Calculated properties

According to r²SCAN, GaFe5Mn2N8 in I-4m2, tetragonal has an elastic shear modulus of 55 GPa and a Young modulus of 149 GPa.
According to r2SCAN+rVV10, RuAuF7 in P2_1/c, monoclinic has a calculated bandgap energy of 0.96 eV.
At the r2SCAN+rVV10 level, ReN2H8O3 in P1, triclinic shows a ρ of 4.64 g/cm3, an energy relative to competing phases of 57 meV per atom and an atomization energy per atom of 3.95 eV atom⁻¹.
According to r2SCAN+rVV10, MoAgCsS4(1 0 -1) surface in P2, monoclinic has a surface energy per unit area of 0.20 J/m^2.